{"formula": "tetragonal Ba2Sr2P2O(100)", "sg": "I4/mmm", "case": "12.1 Å thin film", "xc": "GGA-PBEsol", "surface energy γ [J/m²]": 0.82}